| Compound | Case | Method | Remark | Quadrupole coupling C_Q of ¹⁷O [MHz] |
|---|---|---|---|---|
| amorphous InGaZnO4 | O atom (bonded to 1 Ga and 2 Zn; to 2 Ga and 2 Zn without the defect; 3.96 Å from the defect) at interstitial H (charge -1; as H on metal; nearest metals Zn at 1.7 Å, Zn at 1.8 Å, In at 2.2 Å, Zn at 2.5 Å and In at 3.2 Å) | HSE06 on r2SCAN geometries | such values missed their lab check; a learned potential made the glass; usually not the lowest form at this charge | -3.55 |